Simulation summary

formula & space group & system & functional & result \\
\hline
orthorhombic Cd₃Te₂Se & Imm2, No. 44 & temperature: 600, bands: hse06, carriers: holes, doping: 19 & AMSET without the carriers' screening of phonons (r2SCAN's bands fitted to HSE06's, with spin-orbit coupling) & thermoelectric power from AMSET for 10¹⁹ holes/cm³ at 600 K 376 μV/K; maximum p-type power factor at 600 K from AMSET 10.2 μW/(cm K²); AMSET best-axis power factor S²σ at optimal hole doping at 600 K 13.1 μW/(cm K²); AMSET p-type PF_best/PF_worst at 600 K and the optimal doping for the best axis 1.7; maximum p-type thermoelectric figure of merit at 600 K (assumed κ_L) 0.42 \\
monoclinic InSbSe & Pm, No. 6 & - & AMSET without the carriers' screening of phonons (r2SCAN's bands fitted to HSE06's, with spin-orbit coupling) & thermoelectric power from AMSET for 10¹⁹ holes/cm³ at 600 K 373 μV/K; intrinsic hole–polar-phonon scattering rate at 600 K 107.0 per ps; polar optical phonon (POP) fraction of intrinsic hole scattering at 600 K 76 %; AMSET electrical conductivity at 600 K for a hole concentration of 10¹⁹ cm⁻³ 25 S/cm \\